Computed values

r2SCAN predicts that a Ga atom (bonded to 4 O at 1.81 to 1.86 Å) in low-density a-InGaZnO4 (ρ = 5.24 g/cm³) (defect-free quenched configuration #5) (remark: such values missed their lab check; a learned potential made the glass) has a C_Q (e²qQ/h) of ⁷¹Ga of -14.4 MHz and an electric-field-gradient (EFG) asymmetry η of 0.47.